First-principles data

r²SCAN predicts that the magnesium tungsten boride MgWB (space group No. 63) has a total magnetic moment per atom of 0.00 μB per atom.

r²SCAN predicts that WRu5 (space group P-62m) has a formation energy of -0.03 eV/atom.

PBEsol predicts that ZrCuSiAs (space group No. 129) has a B0 of 140 GPa.

HSE06 gives Ba2GeSb4S10 (space group No. 135) a calculated smallest direct gap of 1.85 eV and a bandgap calculated with spin–orbit coupling (SOC) of 1.84 eV.

r²SCAN predicts that a (10-1)-oriented surface of Tm13In2 intermetallic (space group No. 12) has a γ_surf of 1.11 J/m2.

r2SCAN+U predicts that the scandium tungsten molybdenum oxide ScW12Mo11O48 (space group No. 65) has a formation energy of -2.18 eV/atom.

r2SCAN, against HSE06's band edges predicts that the H interstitial in scandium gallium nitride ScGa3N4 (space group No. 8) has a donor transition level below the conduction band minimum of 0.65 eV, a trap depth of the deepest defect level, relative to the nearest band edge of 0.65 eV, a defect acceptor level above the valence band edge of 2.74 eV and a ΔE_form(H_i, q = +1) at the VBM of -0.87 eV.

r²SCAN predicts that CaPtIn2 intermetallic (space group No. 63) has a shear modulus of 33 GPa and a Young's modulus of elasticity of 87 GPa.